First-principles data

Q: What does GGA-PBE give for the CuTe2Br(010) surface in P2_1/c (4.8-Å-thick slab)?
A: The mean NN distance is 2.478 Å, the geometric slab thickness excluding atomic radii is 4.422 Å and the shortest interatomic distance d_min is 2.346 Å.

Task: estimate the PBE+D3(BJ) result for an ultrathin sheet of ReMoS2Se2 in Cm (2 ML).
Answer: mean NN distance 2.427 Å, height difference Δz between the highest and lowest atoms 9.611 Å and mean spacing of neighbouring layers 6.181 Å

Q: What does r2SCAN meta-GGA give for the chalcopyrite GaAgS2(110) surface in I-42d (18.0-Å-thick slab)?
A: The ionization energy is 6.17 eV.

Q: What does GGA-PBE give for Ge2BiSbTe4Se in Cm (remark: doubtful: the cell and its end members may not have kept one structure)?
A: The enthalpy of mixing ΔH_mix from the Cm end members Ge2BiSbTe5 and Ge2BiSbSe5 is -0.481 meV per atom.

Q: What does GGA-PBE give for a Pb_Sc center in TaScSrBaO6 in F-43m (sublattice concentration 1/4) (remark: doubtful)?
A: The total magnetic moment per cell is 0.404 μ_B and the highest spin moment of any atom is 0.135 μ_B.

Task: estimate the DFT-LDA result for the CsCl-type AlNi(110) surface (4.0-Å-thick slab).
Answer: E_surf 2.04 J m⁻²

Q: What does optB86b-vdW give for the (001) surface of tetragonal BaO2 in I4/mmm (13.5 Å film)?
A: The theoretical lowest direct band-gap energy E_dir is 2.424 eV.

Task: estimate the GGA-PBEsol result for a neutral C vacancy (next to 3 Ge and 1 Si) in Si2CGe in Pm (32-atom cell, from the pure elements).
Answer: formation enthalpy -0.14 eV

Task: estimate the WC result for the BiAuNi2(110) surface in Fm-3m (8.9-Å-thick slab) (remark: doubtful: it includes the strain energy of another functional's geometry).
Answer: E_surf 0.76 J m⁻²

Task: estimate the r2SCAN meta-GGA result for the ordered PbS0.5Se0.5(110) surface in P4/mmm (9.0-Å-thick slab).
Answer: E_surf 0.30 J m⁻²

Task: estimate the GGA-PBEsol result for BaHfSbBi in R3m.
Answer: density of states N(E) averaged over approximately E_F ± 0.4 eV 0.289 states/eV per atom

Q: What does PET-MAD-S 1.6 (machine-learned potential) give for the Si5C(100) surface in I-4m2 (H-terminated 5.3 Å slab)?
A: The surface formation energy with respect to the bulk and H2 molecules is -0.155 J m⁻².